Simulation summary

formula; space group; case; functional; remark; result
amorphous InZnO_x (In/Zn = 1/1); -; In atom (bonded to 6 O at 2.12 to 2.33 Å), sample 1, generated by quenching, no defect introduced; HSE06 on r2SCAN geometries; "such values missed their lab check, which had only other elements; a learned potential made the glass"; ¹¹⁵In quadrupolar coupling constant C_Q 216 MHz
NiCp2/SiH4 thermal ALD process for NiSi2 on Si-terminated NiSi2(111); -; doses: 10 Pa for 2 s then 100 Pa for 10 s, with 5 s purges; a mean-field microkinetic model on rev-vdW-DF2 (worse than guessing on published processes); "this model missed its lab check; growth from the precursor alone may be false; the model has no sink for the precursor's carbon, so any that stays limits growth; self-limited growth, off the film's composition"; "net Ni GPC at 300 °C 3.1 atoms/nm²; net Si GPC at 300 °C 1.8 atoms/nm²"
gaseous AlEt2Cl; -; name: chlorodiethylaluminium; ωB97M-V without VV10//ωB97X-D3(BJ); not checked against measurements; static electronic polarizability (αxx + αyy + αzz)/3 13.4 Å^3
Mo(110) slab with a p(2×1) array of O adatoms in threefold-coordinated hollows (½ monolayer); -; "C atom (in C2F3O2; bonded to 3 F and C) of reacted CF3COOH (split into C2F3O2 (on Mo) and H (on Mo)), surface coverage 0.89 nm⁻²"; PBEsol ΔSCF on r2SCAN+rVV10 geometries; "not checked against measurements; other products may be lower"; ΔBE(C 1s) vs. C bonded to 3 F and C in CF3COOH(g) after adding Φ of the adsorbate-free surface -2.07 eV
silicon (Si); -; pair made of zinc on a lattice site and arsenic on a lattice site, charge +1, spin 1, about C3v symmetry, nucleus: Si with 4 Si at 2.35 to 2.36 Å, 5.95 Å from the atom with the most spin, mean of 3 alike; DD-PBE0 on HSE06 geometries; "the ground state is unsure; probably depends on the cell's size"; local spin population from Voronoi analysis 0.022 electrons
isolated neutral Co–Cu diatomic system; -; lowest potential curve found, separated-atom asymptote set to zero; scalar-relativistic Hartree-Fock; not checked against measurements; "interatomic potential at 1.2 Å 35.08 eV; interatomic potential at 1.3 Å 23.20 eV; interatomic potential at 1.4 Å 15.50 eV; interatomic potential at 1.5 Å 10.40 eV; interatomic potential at 1.6 Å 7.023 eV; interatomic potential at 1.8 Å 3.175 eV"
gas-phase reaction Ir(cod)Cp → IrCp + cod; -; cod: 1,5-cyclooctadiene; a collision-limit estimate on CCSD(T)//PBE0-D3(BJ) with Lindemann falloff; "not checked against measurements; the products need a change of spin"; lg(k_upper / s⁻¹) at 300 °C, 100 Pa of N2 -25.4
Ru/o-Hf0.5Zr0.5O2/Ru stack in short circuit ((111)-oriented Pca2_1 film, (0001)-oriented metal); -; 6 cation planes thick, ordered alloy, at -1% biaxial strain, hcp Ru strained to fit the film, abrupt single-domain model, polarization counted from cubic fluorite; PBEsol with a finer k-mesh on r2SCAN+rVV10 geometries; the same calculation in HSE06 missed its lab check; "n-type Schottky barrier with polarisation pointing away from the interface 1.55 eV; Schottky barrier for electrons ΦBn (P toward the contact) 1.75 eV; hole barrier height for polarization directed away from the interface 2.49 eV; hole barrier height for polarization directed toward the interface 2.29 eV"
gas-phase dissociation MoOCl(NMe2) → MoO(NMe2) + Cl; -; -; ωB97M-V//ωB97X-D3(BJ); "not checked against measurements; a ground state's spin is unsure"; 0 K bond dissociation energy 4.48 eV
pristine (100) surface of TiN; -; "reaction WF6 → WF5* + F* at a full inhibitor layer of acetylacetone (enol) (bound by Hacac → C5H7O2* + ½ H2; 3.4 per nm²), in-plane cell area 1.78 nm²"; r2SCAN+rVV10; not checked against measurements; "saddle-point energy relative to the isolated reactants 0.69 eV; ΔE‡ shift of the TS level by the inhibitor (inhibited − uninhibited, best site on each) 3.81 eV"
the gas-phase protolysis TaF5 + (CH3)2NNH2 → Ta(CH3N(CH3)NH)F4 + HF; -; -; ωB97M-V//ωB97X-D3(BJ); this method missed its lab check on transition metals' reaction enthalpies; "ΔH_rxn at 298 K 16.3 kJ mol⁻¹; Gibbs free energy change for the reaction at 100 °C and 1 bar 23.5 kJ mol⁻¹; Gibbs free energy change for the reaction at 200 °C and 1 bar 25.5 kJ mol⁻¹; Gibbs free energy change for the reaction at 300 °C and 1 bar 27.3 kJ mol⁻¹; Gibbs free energy change for the reaction at 400 °C and 1 bar 29.0 kJ mol⁻¹"
W(CH3)4(ads) on W(110); -; -; optB88-vdW//rev-vdW-DF2; the same calculation in rev-vdW-DF2 missed its lab check; formation energy relative to W(s), CH4(g) and H2(g) 2.00 eV
Y_S in free-standing monolayer 2H-WS2; -; -; HSE06; such values missed their lab check; "(0/+) donor level above the valence band 0.62 eV; donor ionization energy (0/+) 1.74 eV; (+1/0) transition level referenced to vacuum -5.49 eV; acceptor ionization energy (-/0) 1.80 eV; (-/0) acceptor level below the conduction band 0.56 eV; (0/-1) transition level referenced to vacuum -4.32 eV"
GeCl2 adsorbed on the hydroxylated α-Al2O3 (0001) surface (15.3 bridging OH nm⁻²); -; molecular adsorption, coverage 0.73 nm⁻²; r2SCAN+rVV10; -; "deformation energy of the surface 0.53 eV; distortion energy of the adsorbate, E_dist,ads 0.21 eV; ΔE_int of the deformed adsorbate and slab -2.30 eV; non-local dispersion part of the adsorption energy -0.34 eV; ΔZPE_ads 0.03 eV; maximum harmonic frequency of the adsorbate 324 cm-1"
amorphous InZnO_x (In/Zn = 1/2); -; "In atom (bonded to 6 O; 3.93 Å from the defect) at an O vacancy holding one H (charge -1; as H on metal; the missing O was bonded to 1 In and 3 Zn; nearest metals In at 1.9 Å, Zn at 1.9 Å, Zn at 2.3 Å, Zn at 2.4 Å and Zn at 3.6 Å)"; r²SCAN; "not checked against measurements; a learned potential made the glass; it may ionize in a larger cell; metals trap two of the electrons, and in HSE06 such forms are almost never as stable as charge +1; without the cell's charged background, about 0.2 eV higher per unit of positive charge; with the core hole its sign may differ"; "initial-state ΔBE(In 1s) vs. the In mean in the defect-free film 0.18 eV; initial-state In 1s core-level binding energy shift relative to the same atom in the defect-free structure 0.18 eV"
*CHCHCHCCH decomposition to *CHCHCCH + *CH over the Ni/Si-terminated (010) facet of NiSi (lattice constants b < a < c); -; -; harmonic transition-state theory on optB88-vdW//rev-vdW-DF2; the same calculation in rev-vdW-DF2 missed its lab check on barriers; "log10 k_fwd (s⁻¹) at 200 °C -0.8; log10 k_fwd (s⁻¹) at 300 °C 1.6; log10 k_fwd (s⁻¹) at 400 °C 3.3; log10 of the reverse rate constant in s⁻¹ at 300 °C, per site at unit coverages -1.5"
the gas-phase dissociative electron attachment e⁻ + SnMe2I → SnMeI + CH3⁻; -; -; B2GP-PLYP-D3(BJ)//ωB97X-D3(BJ); not checked against measurements; thermochemical threshold Eth(0 K) 1.35 eV
ruthenium (Ru); P63/mmc; isolated [0001] nanowire with a diameter of 0.99 nm, made, temperature 300 K, axial current flow, 24 atoms in the 1D unit cell; RPBE on rescaled r2SCAN geometries; "not checked against measurements; functionals differ widely on its moments"; "ballistic conductance at E − EF = -0.2 eV 10.2 G₀; ballistic conductance at E − EF = -0.1 eV 6.70 G₀; ballistic conductance at E − EF = +0.1 eV 8.40 G₀; ballistic conductance at E − EF = +0.2 eV 10.5 G₀"
β-Si3N4; P63/m; interstitial Ta, charge -2, spin 1/2, about C1 symmetry, nucleus: N with 3 Si at 1.70 to 1.82 Å, 3.25 Å from the atom with the most spin; DD-PBE0 on HSE06 geometries; a lower, rearranged state exists; "isotropic hyperfine parameter A_iso of ¹⁴N 4.75 MHz; ¹⁴N anisotropic hyperfine constant b (A∥ = a + 2b) 0.83 MHz; e²Qq/h (¹⁴N) -2.08 MHz; local spin population from Voronoi analysis 0.026 electrons"
melt-quenched amorphous InGaZnO4 (quench rate 270 K/ps); -; Zn atom (bonded to 5 O at 1.92 to 2.10 Å), sample 5, generated by quenching, no defect introduced; LAK on r2SCAN geometries; "such values missed their lab check; a learned potential made the glass"; ⁶⁷Zn NQCC (C_Q) 23.6 MHz
Hf-doped SrTiO3 perovskite (1 Hf replacing Ti per 4 f.u.); -; film orientation: (001), biaxial strain: -1%, SG: P1; LDA; "not checked against measurements; functionals give different space groups; for one orientation of the dopants"; calculated Eg 2.10 eV
B solute at the Σ5(210)[001] STGB in fcc Rh; -; areal solute density 1/0.81 nm⁻²; GGA-PBEsol; only its sign in r2SCAN was checked against measurements; Δ(2γ_int) per solute atom in the Rice-Wang model, solute in the as-cleaved position (negative = embrittling) 0.46 eV
gas-phase reaction GeCl3(NEtMe) → GeCl3 + NEtMe; -; -; r2SCAN-D4//PBE0-D3(BJ); not checked against measurements; bond dissociation energy at 298 K (as an enthalpy) 266.4 kJ mol⁻¹
the gas-phase reaction GeH2Cl2 → GeH2Cl + Cl; -; -; CCSD(T)//PBE0-D3(BJ); -; bond dissociation energy at 298 K (as an enthalpy) 395.6 kJ mol⁻¹
amorphous Ga-Zn oxide (Ga:Zn = 1:1); -; "O atom (neighbours Ga at 1.77 Å (which has 3 O), Ga at 1.80 Å (4 O); 2.88 Å from the defect) at an O vacancy holding two H (charge 0; as two H on metals; the missing O was bonded to 2 Ga and 2 Zn; nearest metals Ga at 1.9 Å, Zn at 2.3 Å, Zn at 2.7 Å, Zn at 3.0 Å and Ga at 3.0 Å)"; r²SCAN; "such values missed their lab check; a learned potential made the glass"; "oxygen-17 quadrupolar coupling C_Q -5.17 MHz; asymmetry parameter of the nuclear quadrupole interaction 0.74"
amorphous SiOCN containing 11 atomic percent hydrogen (modeled as Si40O40N18C10H14); -; one NO molecule; r2SCAN+rVV10; "not checked against measurements; the glass is a bond-switching model; the search can miss sites where the gas takes an electron or reacts"; "E(host + gas) − E(host) − E(free gas) at the most stable site (median of 5 cells) -0.38 eV; zero-point-corrected solution energy at the lowest-energy site (gas-phase reference, negative when bound, median over 5 cells) -0.35 eV"
reactant complex of the gas-phase ligand exchange Co(tmeda)Cl2 + AlH3 → CoH(tmeda)Cl + AlH2Cl; -; "quartet; tmeda: tetramethylethylenediamine"; r2SCAN-D4//ωB97X-D3(BJ); not checked against measurements; relative enthalpy ΔH at 298 K (isolated reactants taken as zero) -101.8 kJ mol⁻¹
gas-phase dissociative ionization e⁻ + SiMe(SH) → SiMe + SH⁺ + 2 e⁻; -; -; PBE0-D3(BJ)//ωB97X-D3(BJ); not checked against measurements; thermochemical threshold Eth(0 K) 14.13 eV
tungsten disilicide (WSi2); I4/mmm; B bound to the W vacancy, B coordinated by 4 Si and 3 W; r²SCAN; not checked against measurements; "binding energy of interstitial boron to the vacancy excluding ZPE (positive for attraction) 0.82 eV; ZPE-corrected binding energy of interstitial boron to the vacancy (positive for attraction) 0.81 eV"
dissociation step *CHCCHCHC → *CCHCHC + *CH on the Al-terminated (001) facet of theta-phase CuAl2; -; -; r2SCAN+rVV10//rev-vdW-DF2; "the same calculation in rev-vdW-DF2 missed its lab check; the surface itself rearranges"; forward activation barrier from the adsorbed reactant 1.67 eV
Ce-doped orthorhombic Pbcn HfO2 with 3.12% of cation sites doped; -; zero stress, one Hf31CeO64 special quasirandom structure (SQS); r²SCAN; not checked against measurements; energy referenced to the polar Pca21 structure 21.7 meV per formula unit
α-AlF3(01-12) plus one AlF3 unit; -; reaction AlBr* + F* + SiBr4(g) → AlBr2* + SiFBr3(g) at the added Al atom (originally bonded to 5 F), 1.92 nm² slab cell; HSE06-D3(BJ)//r2SCAN+rVV10; "not checked against measurements; a state may be metastable"; reaction energy ΔE for taking up the ligand -0.07 eV